Simulation summary

When a Nb–Cl defect pair (Nb_Zr–Cl_O) in monoclinic ZrO2 (P21/c, No. 14) (charge +1, spin 1/2, on the O site with 3 Zr at a mean 2.09 Å, about C1 symmetry, nucleus: Nb with 6 O at 2.03 to 2.20 Å and 1 Cl at 2.37 Å, part of the defect and with the most spin) is calculated with HSE06 (remark: transition-metal guests' couplings missed their lab check; the orbital term is left out, and may be large), the anisotropic hyperfine constant b of ⁹³Nb (A∥ = a + 2b) is -82.9 MHz.
We ran HSE06 on a Sr–Nb defect pair (Sr_Hf–Nb_Hf) in monoclinic HfO2 (charge -2, spin 1/2, about C1 symmetry, nucleus: Nb with 7 O at 1.93 to 2.32 Å, part of the defect and with the most spin) (remark: transition-metal guests' couplings missed their lab check; the orbital term is left out, and may be large) and found that its anisotropic hyperfine constant b of ⁹³Nb (A∥ = a + 2b) is -102 MHz.